First-principles data

HSE predicts that a defect pair of a La substitutional on Hf and an interstitial Li atom in m-HfO2 (charge +2, spin 1, about C1 symmetry, nucleus: O with 1 Li at 2.03 Å, 2 Hf at 2.08 to 2.30 Å, 1 O at 2.22 Å and 1 La at 2.38 Å, with the most spin) has an atomic p spin population ρp (PAW sphere) of 0.447 electrons.